Calculated properties

Formula; Symmetry; Case; Theory; Calculated band gap [eV]; measured
argutite (germanium oxide); -; uniaxial strain ε = +0.75% along [001]; GGA-PBE; 1.55; unstrained GeO2 (rutile, P42/mnm): band gap 4.68 eV
PbCdO2; #99; external pressure of 3 GPa; HSE06@PBE; 2.09; -
ScYSi2O7; #5; -1% biaxial strain parallel to (001); GGA-PBE; 4.65; -
Sn3C2Ge; #119; uniaxial [110] strain of +1.5%, laterally clamped; r2SCAN+D3(BJ); 0.00; -
RbFeTe2; C2/c; -; HSE; 1.40; -
Sn2PdIn5; #25; -; LDA; 0.00; -
MoW3O12; #38; uniaxial [100] strain of -3%, laterally clamped; HSE06@PBE; 2.00; -
SnSi4C5; #156; +0.8% biaxial strain parallel to (0001); GW (G₀W₀@PBE); 1.38; -
Sn2VS3Se3; #156; uniaxial strain ε = -1.2% along [1-100]; LDA; 0.00; -
D022 tantalum trialuminide; -; -; RPBE; 0.00; band gap 0 eV (metallic, no gap)
Fe2SbCl; -; sheet; GGA-PBE; 0.00; -
Nb2BAs; P63/mmc; on the lattice of Nb2CAs; GGA-PBEsol; 0.00; -